Within PBEsol ΔSCF on r2SCAN+rVV10 geometries, a C atom (in C9H24HfN3; bonded to 3 H and N; 1.7 Å above the adsorbate-free surface's top heavy atom; one of 2 alike) of the adsorbed product of the step O-H* + Hf(NEtMe)4 → O-Hf(NEtMe)3* + HNEtMe on wurtzite ZnO(10-10) hydroxylated to 3.0 terminal and 3.0 bridging OH plus 3.0 adsorbed H2O per nm² (coverage 0.75 per nm²) (remark: its lab check passed, but had no case like this; the product may have lower forms) is found to have a C 1s core-level binding energy (CLBE, from the surface's pre-adsorption vacuum level, aligned to one measured peak) of 289.48 eV.
Within r2SCAN, W migration along the Σ5 (210)[001] symmetric tilt grain boundary in fcc Ir (remark: this method missed its lab check) is found to have an energy of substitutional W relative to the lowest-energy W configuration there of 0.00 eV, a ΔE(W_Ir–V_Ir) vs. the lowest-energy W configuration there of 1.30 eV and a relative energy of the W interstitial or interstitialcy, referenced to the most stable W state there of 1.90 eV.
The reaction Ge-O-H* + InMe3 → Ge-O-InMe2* + CH4 (next cycle's ligand exchange; following O-H* + GeCl4 → O-GeCl3* + HCl and then O-GeCl3* + H2O → O-GeCl2(OH)* + HCl and then O-GeCl2(OH)* + H2O → O-GeCl(OH)2* + HCl and then O-GeCl(OH)2* + H2O → O-Ge(OH)3* + HCl; the grafted Ge is bonded to one O of the surface) on α-cristobalite SiO2(101) with a single-silanol density of 4.9 nm⁻² (1.63 nm² cell) was studied in transition-state theory on r2SCAN+rVV10 (remark: this method missed its lab check on barriers), where its common logarithm of the reaction rate in s⁻¹ per open site under 1 Torr of reactant gas at 100 °C equals 4.3, its common logarithm of the reaction rate in s⁻¹ per open site under 1 Torr of reactant gas at 200 °C equals 3.5, its common logarithm of the reaction rate in s⁻¹ per open site under 1 Torr of reactant gas at 300 °C equals 2.9, its common logarithm of the reaction rate in s⁻¹ per open site under 1 Torr of reactant gas at 400 °C equals 2.6, its log10(kf/s⁻¹) at 100 °C starting from the adsorbed pre-reaction complex equals 5.2 and its log10(kf/s⁻¹) at 200 °C starting from the adsorbed pre-reaction complex equals 6.7.
Within optB88-vdW//rev-vdW-DF2, the reaction MoCp(CO)2(NO)* → Mo(CO)2(NO)* + (Cp)* on Mo(321) precovered with 10.8 H per nm² (1.67 nm² cell) (remark: the same calculation in rev-vdW-DF2 missed its lab check on clean surfaces' barriers; the barrier may be far too high, as the path may not begin at the reactant's lowest pose; only an estimate, as no saddle converged; the clean surface's value is doubtful) is found to have a ΔEa,app (covered − clean), with gas-phase reference states of 3.10 eV.
an intermediate of the gas-phase ligand exchange ScCp2Cl + AlH3 → ScHCpCl + AlH2Cp (singlet, with both the old and the new bonds) was studied in r2SCAN-D4//ωB97X-D3(BJ) (remark: not checked against measurements), where its enthalpy at 298 K with respect to the infinitely separated reactants equals -86.1 kJ mol⁻¹.
Y-site Bi in cubic Y2O3 (charge -2, on the Y site with 6 O at 2.25 to 2.33 Å, atom: O with 3 Y at 2.15 to 2.26 Å and 1 Bi at 2.46 Å, 2.5 Å from the defect) was studied in r2SCAN, where its QTAIM atomic charge of O in the ground state equals -1.42 e and its change in O Bader charge relative to the perfect crystal equals 0.05 e.
Within HSE06 at r2SCAN's lattice, the Si-vacancy pair (Si_Al–V_Al) in zinc-blende AlAs [F-43m] (charge 0, Cs symmetry, atom: the defect's Si, with 4 As as neighbours) (remark: the ground state's spin is unsure) is found to have an Einstein frequency along the stiffest axis (all other atoms fixed, 64-site supercell, single k-point) of 368 cm⁻¹.
Within HSE06, the O-S pair (O_As–S_As) in zinc-blende GaAs (charge +1, spin 1/2, about Cs symmetry, nucleus: Ga with 4 As at 2.45 Å, 4.08 Å from the atom with the most spin, mean of 2 alike) (remark: this charge is never the stable one; the isotropic part lacks core polarization) is found to have a gallium-69 contact hyperfine constant of 80.1 MHz and an axial hyperfine coupling constant b of ⁶⁹Ga (with A∥ = a + 2b) of 6.26 MHz.